Simulation summary

When CH3NC(CH3)NCH2 adsorbed on Ru(0001) is calculated with rev-vdW-DF2 (remark: this method missed its lab check), the adsorption energy E_ads (negative = bound) is -3.41 eV and the formation energy referenced to gas-phase CH₄, NH₃ and H₂ is 2.73 eV.
When interstitial Ga in β-Ga₂O₃ (C2/m, no. 12) (charge +2, spin 1/2, about Cs symmetry, nucleus: O with 4 Ga at 1.90 to 2.12 Å, 1.9 Å from the atom with the most spin, mean of 2 alike) is calculated with DD-PBE0 on HSE06 geometries (remark: this charge is never the stable one), the ¹⁷O hyperfine coupling (A_xx + A_yy + A_zz)/3 is -76.2 MHz, the b(¹⁷O) in A∥ = a + 2b is -10.1 MHz, the ¹⁷O quadrupole coupling constant is 1.82 MHz and the Voronoi atomic spin population ρ is 0.066 electrons.
When a Ga atom (bonded to 4 O at 1.83 to 1.91 Å) in amorphous multicomponent oxide with In, Ga and Zn cations in a mole ratio of 2:1:1 (defect-free, melt-quenched sample 6) is calculated with r2SCAN (remark: such values missed their lab check; a learned potential made the glass), the ⁷¹Ga C_Q is -15.4 MHz and the EFG asymmetry parameter η is 0.84.
We ran ωB97X-D3(BJ) on gaseous MgFCl⁺ (doublet, cation of: chlorofluoromagnesium) and found that its stockholder (Hirshfeld) charge on Mg is 1.03 e, its stockholder (Hirshfeld) charge on F is -0.39 e, its stockholder (Hirshfeld) charge on Cl is 0.36 e, its Hirshfeld spin population on the Mg atom is 0.02, its Hirshfeld spin population on the F atom is 0.00 and its Hirshfeld spin population on the Cl atom is 0.98.
We ran LAK on r2SCAN geometries on an In atom (neighbours O at 2.09, 2.15, 2.15, 2.16 and 2.24 Å; nearest metal Zn at 2.99 Å; 5.34 Å from the defect) at an O vacancy (charge +1; the missing O was bonded to 3 In and 1 Zn; nearest metals Zn at 1.8 Å, In at 2.3 Å, In at 2.5 Å, In at 2.8 Å and In at 2.9 Å) in amorphous multicomponent oxide with In, Ga and Zn cations in a mole ratio of 5:1:6 (remark: not checked against measurements; a learned potential made the glass; it may ionize in a larger cell; the isotropic part lacks core polarization; this form is never the stable one in HSE06) and found that its isotropic hyperfine constant A_iso of ¹¹⁵In is 94.0 MHz, its smallest-magnitude eigenvalue of the In-115 hyperfine matrix is 91.0 MHz, its ¹¹⁵In hyperfine coupling tensor principal component (intermediate in magnitude) is 91.0 MHz and its strongest principal hyperfine coupling to the indium-115 nucleus is 101 MHz.
When the band of the symmetric Si-H stretch of SiH2 bonded to Cl and Si (one mode per cell) at the reacting site after the step SiH2Cl2(g) → SiH2Cl* + Cl* (at an adatom and the nearest rest atom (bare Si and bare Si)) on clean Si(111)-2×2 with adatoms (1.5 nm² cell) is calculated with rev-vdW-DF2 (remark: not checked against measurements; the product may have lower forms), the infrared band strength per cell for out-of-plane polarisation is 7.5 km/mol.
We ran LAK on Cu3SbS4 (Pmn21) (r2SCAN structure, axes c < b < a) (remark: its Fermi surface is small, so slight doping could change this greatly; it has a gap, or nearly one, in some functional, so may be no metal) and found that its G/A (ballistic) across (111) is 0.00170 ×10¹⁵ S/m².
When the reaction AlBr2* + F* + SiBr4(g) → AlBr3* + SiFBr3(g) at the added Al atom (originally bonded to 5 F) on α-AlF₃(01-12) with one extra AlF₃ formula unit (lateral cell area of 1.92 nm²) is calculated with RPBE//r2SCAN+rVV10 (remark: not checked against measurements; a state may be metastable), the ligand uptake energy (negative = exothermic) is 0.10 eV.
We ran CCSD(T)//ωB97X-D3(BJ) on dissociative ionization of gaseous CH₂OH into HCHO + H⁺ + 2 e⁻ by electron impact (parent molecule: hydroxymethyl radical) (remark: not checked against measurements) and found that its E_th (thermochemical, 0 K) is 14.82 eV.
When gaseous POBr⁺ (doublet, cation of: bromooxophosphorus) is calculated with ωB97X-D3(BJ), the ZPE correction is 0.123 eV.
We ran DD-PBE0 on r2SCAN geometries on an additional magnesium atom in the amorphous Al₂SiO₅ matrix (average of the lowest-energy sites of the cells) (remark: not checked against measurements; a learned potential made the glass; a charge between them is left out, as it didn't stay on the guest) and found that its transition level (+2/0) above E_v is 5.49 eV.
When the gas-phase reaction ZnH(OMe) → Zn + MeOH is calculated with r2SCAN-D4//PBE0-D3(BJ) (remark: not checked against measurements), the ΔrH(298 K) is 43.0 kJ/mol.
When an O atom (neighbours Ga at 1.85 Å (which has 3 O), Zn at 1.96 Å (4 O), Zn at 2.02 Å (4 O); 2.94 Å from the defect) at an O vacancy (charge +1; the missing O was bonded to 1 Ga and 2 Zn; nearest metals Ga at 1.7 Å, Zn at 1.9 Å, Zn at 2.3 Å, Zn at 3.3 Å and Zn at 3.6 Å) in amorphous Ga-Zn oxide (Ga:Zn = 1:5) is calculated with r2SCAN (remark: a learned potential made the glass; the structure isn't a minimum in HSE06; this form is never the stable one in HSE06), the integrated s spin density within the atom's PAW sphere is 0.004 electrons and the p contribution to the atom's net spin in its projector augmented-wave (PAW) sphere is 0.049 electrons.
We ran scalar-relativistic r2SCAN on a pair of neutral O and Cs atoms in vacuum (lowest state found, positive when the dipole vector (− to +) points toward Cs) and found that its electric dipole moment μ(r = 1.1 Å) is 0.90 D, its electric dipole moment μ(r = 1.2 Å) is 0.92 D, its electric dipole moment μ(r = 1.3 Å) is 1.22 D, its electric dipole moment μ(r = 1.4 Å) is 1.69 D, its electric dipole moment μ(r = 1.5 Å) is 2.27 D and its electric dipole moment μ(r = 1.6 Å) is 2.90 D.
We ran PBEsol ΔSCF on r2SCAN geometries on a W atom (bonded to 1 O at 2.31 Å and 8 W at 2.65 to 3.18 Å; in the electrode's outer plane) in a stack of W(110)–amorphous SiO₂–W(110) junction with O added at an areal density of 1.8 nm⁻² (remark: atoms' shifts narrowly missed their lab check; one small model of the interface; the stack has a lower, rebuilt form) and found that its Fermi-level-referenced W 4f7/2 binding energy (calibrated with one measured line) is 31.10 eV, its W 4f core-level shift relative to the mean binding energy inside the electrode is -0.05 eV, its initial-state W 4f CLS (vs. electrode interior average) is 0.15 eV and its final-state contribution to the W 4f core-level shift relative to the mean line inside the electrode is -0.20 eV.
We ran r2SCAN on Al on Ga's site with added H near the interface of amorphous HfO2 on amorphous InGaZnO4 (1.0 Å into the amorphous InGaZnO4 from interface 1) (remark: one site in one model; not checked against measurements) and found that its E_reaction (passivation, H₂ reservoir) at E_F = E_midgap of amorphous InGaZnO₄, negative for exothermic is -2.27 eV.
When Ir(211): cyclo[CCH(O)CHCH₂CHCH]* → cyclo[CCH(O)CHCHCHCH]* + H* is calculated with r2SCAN+rVV10//rev-vdW-DF2 (remark: the same calculation in rev-vdW-DF2 missed its lab check), the activation energy from the adsorbed reactant is 0.60 eV.
When the reaction Si-H + H2O → Si-OH + H2 of one molecule with one Si-H bond in Si-rich hydrogenated amorphous silicon nitride (a-SiN:H, 13 at.% H, Si₅₂N₅₆H₁₆ supercell) (one site selected as typical, initial bond length 1.48 Å, attacked Si linked to 1 H and 3 N, leaving-group H to 1 Si) is calculated with r2SCAN on r2SCAN+rVV10 geometries (remark: barely checked against measurements; the glass is a bond-switching model; probably about 0.2 eV too low, to judge by coupled cluster on molecules), the reaction barrier measured from the free molecule and the empty glass is 1.47 eV and the E_a (from the molecule's lowest state next to the bond) is 1.81 eV.
We ran rev-vdW-DF2 on N in place of one Si atom 2.3 Å below the Mo/Si-terminated tetragonal MoSi2(110) surface (N relaxes off the site) and found that its Δz of N from the topmost clean-surface atoms (positive outward) is -2.35 Å, its off-site relaxation distance of nitrogen is 0.90 Å, its N–Si nearest-neighbour distance is 1.90 Å, its N–Mo nearest-neighbour distance is 1.93 Å, its QTAIM charge of N is -1.48 e and its greatest distance moved by a host atom is 0.36 Å.
We ran r2SCAN on Co on Si's site in 3C-SiC (F-43m) (remark: this charge state isn't settled) and found that its QTAIM charge of the Co atom with the defect in the -1 charge state is 0.86 e.
When the etch step (*N)2SiF2 + H2O(g) → (*N)SiF2(OH) + *NH (H2O breaking the Si-N back bond; once the site has reacted with 1 HF; the site also has a dative bond to *NH2) on β-Si₃N₄(0001) surface with 6.0 NH₂ and 6.0 NH groups per nm² (lateral cell area of 1.50 nm²) is calculated with r2SCAN+rVV10 (remark: not checked against measurements), the reactant adsorption energy before reaction (negative means binding) is -0.62 eV and the energy of reaction, separated reactants to product is -0.68 eV.
When an ordered monolayer of the carboxylic acid C13H23F3O2 (R-COOH → RCOO* + H*, R = 12,12,12-trifluorododecyl, H* on a surface anion) on bare α-Al₂O₃(0001) slab is calculated with r2SCAN+rVV10 on rev-vdW-DF2 geometries (remark: not checked against measurements; a small difference, which magnifies errors; at one density or more, includes a rearrangement of the surface; at one density or more, a surface atom has sunk, which raises the work function, and another form may be as low), the incremental reaction energy per added molecule (3.41 → 3.83 nm⁻², negative if exothermic) is -4.0 eV.
We ran r2SCAN ΔSCF on r2SCAN+rVV10 geometries on a C atom (bonded to H and 2 C; the 3rd highest in binding energy of 3 such) of gaseous phenol (free molecule) and found that its C 1s XPS binding energy on the vacuum scale with single-line experimental calibration is 290.04 eV, its C 1s CLS relative to C coordinated to 4 H in an isolated CH₄ molecule is -0.80 eV, its C 1s BE shift, initial-state part (reference: C bonded to 4 H in gas-phase CH₄) is 0.56 eV and its C 1s BE shift due to final-state effects, referenced to C with 4 bonded H neighbors in CH₄ vapor is -1.36 eV.
We ran PBEsol on a Mo substitutional on Ta in rock-salt TaC (remark: not checked against measurements) and found that its diagonal component of the isotropic elastic dipole tensor, P_11 = P_22 = P_33 (positive for lattice expansion) is -3.0 eV.